Simulation summary

With r²SCAN, we obtain for a-Si0.78Al0.22O0.55N0.89 (remark: a learned potential made the glass) a zero-frequency dielectric constant of 8.019.

With r²SCAN, we obtain for amorphous Lu2O3-doped HfO2 (4.7 mol% Lu2O3) (remark: a learned potential made the glass) a zero-frequency dielectric constant of 17.988.